{"compound": "Ta4FeSi", "space_group": "P4/mcc, #124", "method": "r²SCAN", "logarithmic derivative of the magnetic moment with respect to volume": 2.36, "bulk modulus −V(∂P/∂V) [GPa]": 219}
{"compound": "YTiP", "space_group": "P4/nmm, #129", "method": "r²SCAN", "logarithmic derivative of the magnetic moment with respect to volume": 1.47, "bulk modulus −V(∂P/∂V) [GPa]": 105}